Calculated properties

Ba2SrRhO6 (C2/m) was studied in r2SCAN, where its electron density-of-states effective mass equals 1.5 mₑ, its effective density of states for electrons at T = 300 K equals 4.7e+19 cm⁻³, its CB1–CB2 separation within the CBM spin channel equals 0.32 eV, its hole effective mass equals 8.3 mₑ, its mh* (DOS) equals 12 mₑ and its 300 K effective density of valence-band states NV equals 1e+21 cm⁻³.
Mg2GeSe4 (I-42m) was studied in r²SCAN+rVV10, where its electron density-of-states effective mass equals 0.53 mₑ, its effective density of states for electrons at T = 300 K equals 9.6e+18 cm⁻³, its E_CB2 − E_CB1 equals 1.75 eV, its hole effective mass equals 0.71 mₑ, its mh* (DOS) equals 0.74 mₑ and its 300 K effective density of valence-band states NV equals 1.6e+19 cm⁻³.
Within r2SCAN, InAl3P4 (P-43m) is found to have an electron density-of-states effective mass of 1.2 mₑ, an effective density of states for electrons at T = 300 K of 3.3e+19 cm⁻³, an E_CB2 − E_CB1 of 0.00 eV, a hole effective mass of 0.65 mₑ, a mh* (DOS) of 2.8 mₑ and a 300 K effective density of valence-band states NV of 1.2e+20 cm⁻³.
Within r2SCAN, CuNbF6 (Fm-3m) is found to have an electron density-of-states effective mass of 17 mₑ, an effective density of states for electrons at T = 300 K of 1.8e+21 cm⁻³, an E_CB2 − E_CB1 of 0.00 eV, a hole effective mass of 4.8 mₑ, a mh* (DOS) of 27 mₑ and a 300 K effective density of valence-band states NV of 3.4e+21 cm⁻³.
Within r²SCAN+rVV10, C5H5AgN2O4 (C2/c) is found to have an electron density-of-states effective mass of 6.6 mₑ, an effective density of states for electrons at T = 300 K of 4.2e+20 cm⁻³, an E_CB2 − E_CB1 of 0.00 eV, a hole effective mass of 35 mₑ, a mh* (DOS) of 16 mₑ and a 300 K effective density of valence-band states NV of 1.7e+21 cm⁻³.
Within r2SCAN, LuInO3 (P63cm) is found to have an electron density-of-states effective mass of 0.35 mₑ, an effective density of states for electrons at T = 300 K of 5.3e+18 cm⁻³, an E_CB2 − E_CB1 of 1.02 eV, a hole effective mass of 2.8 mₑ, a mh* (DOS) of 8.7 mₑ and a 300 K effective density of valence-band states NV of 6.5e+20 cm⁻³.
LiZnAcF6 (P312) was studied in r2SCAN, where its electron density-of-states effective mass equals 0.51 mₑ, its effective density of states for electrons at T = 300 K equals 9.3e+18 cm⁻³, its E_CB2 − E_CB1 equals 2.11 eV, its hole effective mass equals 10 mₑ, its mh* (DOS) equals 22 mₑ and its 300 K effective density of valence-band states NV equals 2.7e+21 cm⁻³.
Cs2NaGdAt6 (Fm-3m) was studied in r²SCAN+rVV10, where its electron density-of-states effective mass equals 25 mₑ, its effective density of states for electrons at T = 300 K equals 3.2e+21 cm⁻³, its CB1–CB2 separation within the CBM spin channel equals 0.04 eV, its energy separation to the opposite-spin conduction band minimum equals 0.70 eV, its hole effective mass equals 1.1 mₑ and its mh* (DOS) equals 4.1 mₑ.
Within r2SCAN, Eu3ZnNb2O9 (P-3m1) is found to have an electron density-of-states effective mass of 0.44 mₑ, an effective density of states for electrons at T = 300 K of 7.4e+18 cm⁻³, a CB1–CB2 separation within the CBM spin channel of 0.11 eV, an energy separation to the opposite-spin conduction band minimum of 0.17 eV, a mh* (DOS) of 31 mₑ and a 300 K effective density of valence-band states NV of 4.3e+21 cm⁻³.
Within r²SCAN+U+rVV10, TlMn2Br6 (P-31m) is found to have an electron density-of-states effective mass of 0.50 mₑ, an effective density of states for electrons at T = 300 K of 8.8e+18 cm⁻³, a CB1–CB2 separation within the CBM spin channel of 0.03 eV, a hole effective mass of 1.6 mₑ, a mh* (DOS) of 4.4 mₑ and a 300 K effective density of valence-band states NV of 2.3e+20 cm⁻³.
NbVCl6 (P-31m) was studied in r²SCAN+U+rVV10, where its electron density-of-states effective mass equals 7.0 mₑ, its effective density of states for electrons at T = 300 K equals 4.6e+20 cm⁻³, its CB1–CB2 separation within the CBM spin channel equals 0.00 eV, its energy separation to the opposite-spin conduction band minimum equals 0.30 eV, its hole effective mass equals 1.5 mₑ and its mh* (DOS) equals 4.3 mₑ.
wurtzite MgS (P63mc) was studied in r2SCAN, where its electron density-of-states effective mass equals 0.28 mₑ, its effective density of states for electrons at T = 300 K equals 3.7e+18 cm⁻³, its E_CB2 − E_CB1 equals 1.19 eV, its hole effective mass equals 1.3 mₑ, its mh* (DOS) equals 1.8 mₑ and its 300 K effective density of valence-band states NV equals 6.2e+19 cm⁻³.
Within r²SCAN+rVV10, CsRbZrCl6 (P-31c) is found to have an electron density-of-states effective mass of 14 mₑ, an effective density of states for electrons at T = 300 K of 1.2e+21 cm⁻³, an E_CB2 − E_CB1 of 0.00 eV, a hole effective mass of 5.8 mₑ, a mh* (DOS) of 11 mₑ and a 300 K effective density of valence-band states NV of 8.7e+20 cm⁻³.
NaHgMnCl5 (C2/c) was studied in r²SCAN+U+rVV10, where its electron density-of-states effective mass equals 0.62 mₑ, its effective density of states for electrons at T = 300 K equals 1.2e+19 cm⁻³, its CB1–CB2 separation within the CBM spin channel equals 0.42 eV, its hole effective mass equals 4.7 mₑ, its mh* (DOS) equals 5.6 mₑ and its 300 K effective density of valence-band states NV equals 3.4e+20 cm⁻³.
Within r2SCAN, Li2DyErS4 (P2/m) is found to have an electron density-of-states effective mass of 0.97 mₑ, an effective density of states for electrons at T = 300 K of 2.4e+19 cm⁻³, an E_CB2 − E_CB1 of 0.01 eV, a hole effective mass of 0.95 mₑ, a mh* (DOS) of 2.8 mₑ and a 300 K effective density of valence-band states NV of 1.1e+20 cm⁻³.
BaCu4P10 (R3m) was studied in r2SCAN, where its electron density-of-states effective mass equals 0.20 mₑ, its effective density of states for electrons at T = 300 K equals 2.3e+18 cm⁻³, its E_CB2 − E_CB1 equals 0.89 eV, its hole effective mass equals 0.47 mₑ, its mh* (DOS) equals 0.45 mₑ and its 300 K effective density of valence-band states NV equals 7.7e+18 cm⁻³.
Within r²SCAN+U, Ba3VO5 (P4/ncc) is found to have an electron density-of-states effective mass of 3.0 mₑ, an effective density of states for electrons at T = 300 K of 1.3e+20 cm⁻³, a CB1–CB2 separation within the CBM spin channel of 0.00 eV, a mh* (DOS) of 26 mₑ, a 300 K effective density of valence-band states NV of 3.4e+21 cm⁻³ and a VB1–VB2 splitting in the spin channel of the VBM of 0.00 eV.
Ba2ErCu3O6 (P4/mmm) was studied in r2SCAN, where its electron density-of-states effective mass equals 2.4 mₑ, its effective density of states for electrons at T = 300 K equals 9.1e+19 cm⁻³, its CB1–CB2 separation within the CBM spin channel equals 0.00 eV, its hole effective mass equals 3.1 mₑ, its mh* (DOS) equals 9.2 mₑ and its 300 K effective density of valence-band states NV equals 7e+20 cm⁻³.
Within r2SCAN, Ba6O5Se (C2/m) is found to have an electron density-of-states effective mass of 0.73 mₑ, an effective density of states for electrons at T = 300 K of 1.5e+19 cm⁻³, an E_CB2 − E_CB1 of 0.72 eV, a hole effective mass of 1.1 mₑ, a mh* (DOS) of 4.9 mₑ and a 300 K effective density of valence-band states NV of 2.7e+20 cm⁻³.
C12H28Cl2CuN4O10 (P-1) was studied in r²SCAN+rVV10, where its electron density-of-states effective mass equals 17 mₑ, its effective density of states for electrons at T = 300 K equals 1.8e+21 cm⁻³, its CB1–CB2 separation within the CBM spin channel equals 2.85 eV, its energy separation to the opposite-spin conduction band minimum equals 2.83 eV, its mh* (DOS) equals 16 mₑ and its 300 K effective density of valence-band states NV equals 1.7e+21 cm⁻³.
Within r²SCAN+U, Li2Fe3SnO8 (Cc) is found to have an electron density-of-states effective mass of 4.0 mₑ, an effective density of states for electrons at T = 300 K of 2e+20 cm⁻³, a CB1–CB2 separation within the CBM spin channel of 0.00 eV, an energy separation to the opposite-spin conduction band minimum of 1.47 eV, a hole effective mass of 2.6 mₑ and a mh* (DOS) of 3.6 mₑ.
Within r²SCAN+rVV10, C10H10Cl2Cr2N2O6 (P21/c) is found to have an electron density-of-states effective mass of 4.7 mₑ, an effective density of states for electrons at T = 300 K of 2.6e+20 cm⁻³, an E_CB2 − E_CB1 of 0.00 eV, a hole effective mass of 14 mₑ, a mh* (DOS) of 13 mₑ and a 300 K effective density of valence-band states NV of 1.2e+21 cm⁻³.
K2Au2SnS4 (P-1) was studied in r²SCAN+rVV10, where its electron density-of-states effective mass equals 0.50 mₑ, its effective density of states for electrons at T = 300 K equals 8.9e+18 cm⁻³, its E_CB2 − E_CB1 equals 0.29 eV, its hole effective mass equals 1.2 mₑ, its mh* (DOS) equals 1.3 mₑ and its 300 K effective density of valence-band states NV equals 3.7e+19 cm⁻³.
Within r2SCAN, Sr2PtIrO6 (C2/m) is found to have an electron density-of-states effective mass of 13 mₑ, an effective density of states for electrons at T = 300 K of 1.1e+21 cm⁻³, a CB1–CB2 separation within the CBM spin channel of 0.00 eV, a hole effective mass of 1.5 mₑ, a mh* (DOS) of 2.5 mₑ and a 300 K effective density of valence-band states NV of 1e+20 cm⁻³.